First-principles data

| Formula | Case | Functional | Remark | Result |
|---|---|---|---|---|
| otherwise H-covered Si(001)-2×1 | reaction SiH3* + H* → SiH2* + H2(g) (elimination from an adsorbed fragment; the group's H leaves with the other site's H, and its Si atom bonds to that site) at neighbouring atoms of two dimers in one row (Si-SiH3 and Si-H), 2.36 nm² cell | transition-state theory on rev-vdW-DF2//r2SCAN+rVV10 | not checked against measurements | log10(k/s⁻¹) at 400 °C -9.0; log10(k/s⁻¹) at 600 °C -4.0; log10(k/s⁻¹) at 800 °C -0.8; log10(k/s⁻¹) at 1000 °C 1.3 |
| α-cristobalite SiO2(101) with 4.9 single silanols per nm² | reaction O-SiMe2(NMe2)* → O-SiHMe2* + MeN=CH2 (β-hydride elimination; following O-H* + SiMe2(NMe2)2 → O-SiMe2(NMe2)* + HNMe2; the grafted Si is bonded to one O of the surface), 1.63 nm² cell | transition-state theory on rev-vdW-DF2//r2SCAN+rVV10 | not checked against measurements | log10(k/s⁻¹) at 100 °C -31.0; log10(k/s⁻¹) at 200 °C -21.5; log10(k/s⁻¹) at 300 °C -15.3; log10(k/s⁻¹) at 400 °C -11.0 |